DFT results

We ran MACE-MPA-0 (machine-learned potential) on tetragonal Pt4Rh4W (space group I4/mmm) and found that its formation energy from the elements is -0.18 eV/atom. We ran DFT (PBEsol) on the (110) surface of La4Sc (space group I4/mmm) (7.7 Å film) and found that its work function φ is 2.96 eV. When the (110) face of monoclinic Cd2Mn3O8 (space group C2/m) (5.0 Å thick film) is calculated with r2SCAN meta-GGA (remark: not the ground state), the E_vac − E_CBM is 4.66 eV. When Ni replacing Au (Ni_Au) in yuanjiangite (AuSn) (1 in every 16 substituted) is calculated with WC (remark: doubtful), the average DOS within approximately ±0.4 eV of the Fermi level is 0.336 states/eV per atom.